Q: What does DFT-r2SCAN give for an O atom (neighbours Ga at 1.86 Å (which has 4 O), In at 2.22 Å (4 O), In at 2.25 Å (6 O); 2.78 Å from the defect) at an O vacancy (charge +1; the missing O was bonded to 2 In and 2 Zn; nearest metals In at 2.1 Å, Zn at 2.4 Å, In at 2.4 Å, Zn at 2.8 Å and Zn at 3.8 Å) in non-crystalline InGaZnO4 (remark: not checked against measurements; a learned potential made the glass; it may ionize in a larger cell; this form is never the stable one in HSE06)?
A: The contact hyperfine parameter for O-17 is -123 MHz, the oxygen-17 principal hyperfine parameter A of smallest magnitude is -115 MHz, the ¹⁷O hyperfine principal value (intermediate in magnitude) is -116 MHz and the largest-magnitude principal component of the oxygen-17 hyperfine interaction is -137 MHz.